Computed values

| Formula | Space group | System | Theory | Result |
|---|---|---|---|---|
| tetragonal NaAg2Cl3 | I4/mmm | (100) surface plane, 7.8 Å thick film | HISS | calculated min. direct gap 3.861 eV |
| monoclinic InBiS | C2/m | ultrathin sheet, 5-layer stack | r2SCAN+D3(BJ) | ionization energy 4.9 eV |